We ran PBEsol on Zn diffusion along the (10-12)[1-210] symmetric tilt grain boundary in hcp Ru (remark: the same calculation in r2SCAN missed its lab check) and found that its segregation energy from its most stable site in bulk Ru (negative if bound) is -0.59 eV.